Calculations on α-Ga2O3 (R-3c) with Nb on 3.12% of the Ga sites (1.3×10²¹ cm⁻³) (periodic array of neutral dopants, at the undoped r2SCAN lattice, no spin-orbit coupling) with LAK on r2SCAN geometries (remark: not checked against measurements) yield an average energy of the next-to-lowest minority-spin Nb d band within the conduction band, from the valence band edge of 6.57 eV, a minimum of the second-lowest minority-spin Nb d-derived conduction-band level relative to the valence band maximum of 6.49 eV, an upper limit of the second-lowest minority-spin niobium d level inside the conduction band, above the VBM of 6.61 eV, a filling of the second-lowest minority-spin Nb d level in the conduction band of 0.0 % and a niobium fraction of the second-lowest minority-spin Nb d-derived level in the conduction band of 68 %.